First-principles data

1. (0001)-oriented Ti3AsSe3 surface (P6_3/m), 3.5 Å film: PBEsol surface formation energy 0.7 J m⁻²
2. Nb3W3PtAl (R3): N12-SX (remark: doubtful: it includes the strain energy of another functional's geometry) mixing energy relative to W6PtAl and Nb6PtAl in the Pm-3 structure 42.93 meV per atom
3. GaIn3NAs3 (P1), Pb substituting for Ga (PbGa), 1 in 4: r2SCAN+SOC density of electronic states g(E) within roughly 0.4 eV on either side of the Fermi level 0.109 states/eV per atom
4. Al4GaAg2 (R-3m), Cd substituting for Ag (CdAg), 1 in 8: HSE06 density of electronic states g(E) within roughly 0.4 eV on either side of the Fermi level 0.285 states/eV per atom
5. (0 0 1)-oriented GaBiO3 surface (P2_1/c), 7.5 Å film: HSE06 surface formation energy 0.4 J m⁻²
6. In4AuBa2Ge3 (P-4m2), neutral In on the Ba site (InBa), 30-atom cell, from the pure elements: PET-OMAD-S (machine-learned potential) defect formation energy 2.3 eV
7. TiMnFeCo (F-43m), (110) surface, 6.1 Å film: PBEsol (remark: doubtful) workfunction 4.6 eV
8. Bi2O3 (Pbcn), (010) surface, 7.8 Å film: HISS calculated smallest valence-to-conduction band gap at the same k-point 4.223 eV [measured: bulk Bi2O3 (β, tetragonal, P-421c): band gap 2.58 eV]
9. (11-20)-oriented CsPo surface (P6_3/mmc), 12.4 Å film: HSE06 (remark: doubtful: it includes the strain energy of another functional's geometry) surface formation energy 0.2 J m⁻²
10. InTlSr2I6 (R3): DD-RSH-CAM calculated largest gap near EF 4.767 eV, calculated highest occupied to lowest unoccupied eigenvalue gap 4.767 eV
11. (1 1 0)-oriented Al2Sr3Ge4 surface (C2/m), 15.8 Å film: r2SCAN surface formation energy 0.8 J m⁻²
12. In3Ir2TiZr2 (Amm2): LDA density of electronic states g(E) within roughly 0.2 eV on either side of the Fermi level 0.402 states/eV per atom